DFT results

Compound  Symmetry  System  Functional  Remark  Result
reaction AlH(hfac)* → AlH* + hfac* on Al-terminated θ-CuAl2(001)  -  hfac: hexafluoroacetylacetonate  harmonic transition-state theory on optB88-vdW//rev-vdW-DF2  the same calculation in rev-vdW-DF2 missed its lab check on barriers; the surface itself rearranges; the barrier may be too low, as DFT didn't follow the whole path; DFT didn't follow the whole path  log10 of the backward rate constant in site⁻¹ s⁻¹ at 300 °C and unit coverages 2.0
Si dangling bond (backed by three N) with added Cl near the interface of SiO2 on Si3N4  -  d_int = 6.8 Å (in a-Si₃N₄, from interface #1)  HSE  one site in one model; a metastable level; the glass itself may hold the carrier; a lower structure may be missing; the passivant doesn't stay bonded at the defect; the defect moves or rebonds away from this site; this method missed its lab check  trap energy ET − EV for the +2/+1 transition, with respect to the a-Si₃N₄ valence band 0.94 eV
adsorbed CH₂CNHC on Ru(0001)  -  -  RPBE//rev-vdW-DF2  the same calculation in rev-vdW-DF2 missed its lab check  ΔE_form with CH₄, NH₃ and H₂ gases as the energy reference 4.68 eV
non-defect Ga-O bond near the interface of a-InGaZnO₄ covered by a-HfO₂  -  1.4 Å into the amorphous InGaZnO4 from interface 1, total charge 0, reaction: among the atoms of Ga-O + HF, a step that breaks Ga-O, In-O, In-O, In-O, In-F, In-O, In-O, Zn-O, Zn-O, O-Hf, O-Hf and Hf-O and forms Ga-F, Ga-O, Ga-O, Ga-O, In-O, In-O, In-O, In-O, Zn-O, O-Hf, Hf-O, Hf-O and Hf-H  RPBE + transition-state theory with a kT/h prefactor  one path at one site in one model; a more direct path may be much lower; may include a change elsewhere in the stack; not checked against measurements  common logarithm of the forward rate coefficient in s⁻¹, with zero-point correction, at 125 °C -4.5; common logarithm of the forward rate coefficient in s⁻¹, with zero-point correction, at 400 °C 2.8; log10 k_−1 (k_−1 in s⁻¹, reverse step, ZPE-corrected) at 125 °C 9.1; log10 k_−1 (k_−1 in s⁻¹, reverse step, ZPE-corrected) at 400 °C 10.9
2H-MoSe₂ (space group P63/mmc) with Re replacing 3.12% of the Mo atoms (5.0×10²⁰ cm⁻³)  -  non-SOC calculation, bulk layered phase, ordered array of charge-neutral dopants, undoped lattice constants from r2SCAN+rVV10  r2SCAN on r2SCAN+rVV10 geometries  not checked against measurements  Re share of the CB edge 8.7 %; Ec(minority spin) − Ec(majority spin) 0.014 eV
reaction SiFI₃(a) → SiFI₂(a) + I(a) on RhSi(011) in the MnP structure with Si termination (axes b < a < c)  -  -  harmonic transition-state theory on r2SCAN+rVV10//rev-vdW-DF2  the same calculation in rev-vdW-DF2 missed its lab check on barriers; no saddle, as the path falls straight to the products  log10 kf(200 °C) in s⁻¹ 12.5; log10 kf(300 °C) in s⁻¹ 12.5; log10 kf(400 °C) in s⁻¹ 12.6; log10 of the backward rate constant in site⁻¹ s⁻¹ at 300 °C and unit coverages -2.4; common logarithm of the reaction probability per molecule striking the surface from the gas at 300 °C 0.0
clean Mo(110)  -  reaction Mo(CO)6 → Mo(CO)5* + CO* at a full inhibitor layer of benzotriazole (bound by benzotriazole → C6H5N3*; 2.0 per nm²), 1.54 nm² supercell  r2SCAN+rVV10  not checked against measurements; a higher saddle may lie on the way; from a constrained structure, not a true saddle; the inhibitors move aside, over an unknown barrier  ΔETS (vs. separated reactants) -1.31 eV; transition-state energy difference between the inhibited and uninhibited surfaces (inhibited − uninhibited, each at its best site) 4.00 eV
alpha-Al₂O₃  -  Al vacancy, charge +1, spin 1, about C1 symmetry, nucleus: O with 3 Al at 1.87 to 1.93 Å, with the most spin, mean of 2 alike  PBEsol on HSE06 geometries  the state is in doubt  isotropic ¹⁷O hyperfine constant A_iso -13.4 MHz; b(¹⁷O) in A∥ = a + 2b -45.3 MHz; ¹⁷O CQ -8.64 MHz; N↑ − N↓ in the atom's Voronoi cell 0.585 electrons
CH3C(CH3)NH adsorbed on N-terminated ε-TaN(10-11)  -  -  optB88-vdW//rev-vdW-DF2  the same calculation in rev-vdW-DF2 missed its lab check  E_ads (negative if bound) -3.00 eV; ΔE_form with CH₄, NH₃ and H₂ gases as the energy reference 0.08 eV
CH₃NH₂* → CH₂NH₂* + H* on Rh(111)  -  -  rev-vdW-DF2  not checked against measurements  surface reaction energy ΔE, each adsorbate in its own cell -0.10 eV
zircon-type HfSiO₄  -  La atom occupying a Si lattice site  r2SCAN with HSE06 band edges + a polaron self-interaction correction  a charge may not be stable; this method missed its lab check on levels  no-phonon line energy for electron trapping by the defect in charge state 0 4.70 eV; reorganization energy for electron capture by the q = 0 defect 1.40 eV; average phonon energy for electron capture in charge state 0 85 meV; lower-bound Huang-Rhys factor for capture of an electron by the defect with charge 0 16.4; classical electron capture barrier ΔEb (initial charge 0) 1.94 eV; PL band width W(300 K) for electron capture by the 0 state 0.84 eV
Ni  Fm-3m  substitutional Mo on the Ni site at the 1/2⟨110⟩ edge dislocation, slip vector 1/2⟨110⟩ on (111), line sense along ⟨112⟩, one defect per 8.7 Å of dislocation length  RPBE  -  Mo nearest-neighbour distance at the dislocation core 2.46 Å; Löwdin charge on Mo at the dislocation core -0.10 e; Hirshfeld moment on the Mo atom at the dislocation core 0.15 μB; core-centre distance of the minimum-energy site 1.2 Å; excess Voronoi volume of its most stable site in the clean dislocation core 5.1 %